Calculated properties

1. As₂OTe₂ [P4/nmm, tetragonal]: MACE-MPA-0 (machine-learned potential) formation energy from the elements -0.15 eV/atom